Simulation summary

GaAl3AsSb3 (P3m1) was studied in MACE-MPA-0 (machine-learned potential), where its E_form equals -0.20 eV atom⁻¹. Within PBEsol, calcium fluorosilicate (Fm-3m) is found to have an E_form of -3.53 eV atom⁻¹. In experiments on CaSiF6 (tetragonal), the formation enthalpy is -2824 kJ/mol (298.15 K). Within HSE06, TiVW (P3m1) (remark: doubtful: it includes the strain energy of another functional's geometry) is found to have an E_form of 0.01 eV atom⁻¹. TaV2C3 (P4/nmm) was studied in HSE06 (remark: doubtful: it includes the strain energy of another functional's geometry), where its E_form equals -0.56 eV atom⁻¹. Zr2Ru3GeSi3 (Amm2) was studied in PBEsol, where its E_form equals -0.62 eV atom⁻¹. W3NbC4 (Cmm2) was studied in HSE06, where its E_form equals -0.20 eV atom⁻¹. Within optPBE-vdW, KAuC2 (P4/mmm) is found to have an E_form of 0.04 eV atom⁻¹. Ti3Ru (Cmcm) was studied in HSE06 (remark: doubtful: it includes the strain energy of another functional's geometry), where its E_form equals -0.44 eV atom⁻¹. Ca2Zn2SiGe (P-6m2) was studied in SG4, where its E_form equals -0.50 eV atom⁻¹. Within PBEsol, CaSe3 (Pc) is found to have an E_form of -0.93 eV atom⁻¹. Cs4TlI4Cl (I4) was studied in r²SCAN+SOC, where its E_form equals -1.73 eV atom⁻¹. Within MACE-MPA-0 (machine-learned potential), RbKLi2Se2 (P4mm) is found to have an E_form of -1.21 eV atom⁻¹. Fe2Pd3Zn (P4/mmm) was studied in r²SCAN+rVV10, where its E_form equals -0.26 eV atom⁻¹. HfTa3Pd2Si4 (Cm) was studied in optB88-vdW (remark: doubtful: it includes the strain energy of another functional's geometry), where its E_form equals -0.53 eV atom⁻¹. Within PET-OMat-S (machine-learned potential), AlIn3N4 (Pm-3m) is found to have an E_form of 0.06 eV atom⁻¹. Within PBEsol, cubic perovskite barium metasilicate is found to have an E_form of -2.67 eV atom⁻¹. Measurements on BaSiO3 (P212121) find a formation enthalpy of -1623.6 kJ/mol (298 K). GeSb2STe3 (R3m) was studied in rev-vdW-DF2, where its E_form equals -0.22 eV atom⁻¹. CuAgGeSeTe2 (P21) was studied in PET-OMat-S (machine-learned potential), where its E_form equals -0.12 eV atom⁻¹. Within PBEsol, NaLa2TaS6 (R3) is found to have an E_form of -1.58 eV atom⁻¹. SrAl2C2 (P-3m1) was studied in r2SCAN, where its E_form equals -0.28 eV atom⁻¹. ZrPdGe (P-6m2) was studied in PET-OMat-S (machine-learned potential), where its E_form equals -0.82 eV atom⁻¹. Within PET-OMat-S (machine-learned potential), GaAl6As7 (R3m) is found to have an E_form of -0.46 eV atom⁻¹. Al2TeS2 (Cc) was studied in PBEsol, where its E_form equals -0.79 eV atom⁻¹. Mg5ZrPd3Zn3 (Imm2) was studied in r2SCAN, where its E_form equals -0.41 eV atom⁻¹.